Calculated properties

Compound & Symmetry & Method & Result \\
\hline
Ca2LaZn4Si4 & Immm & r2SCAN & resistivity times mean free path along worst axis 53.3 ×10⁻¹⁶ Ω m² \\
VNi15Si4 & P4/mmm & r2SCAN & resistivity times mean free path along worst axis 84.5 ×10⁻¹⁶ Ω m² \\
Ni3VTe2Se2 & Cmm2 & r2SCAN & resistivity times mean free path along worst axis 36.9 ×10⁻¹⁶ Ω m²; spin polarisation of current -17 % \\
La6Ir2PtN & P21/c & r2SCAN & resistivity times mean free path along worst axis 38.5 ×10⁻¹⁶ Ω m² \\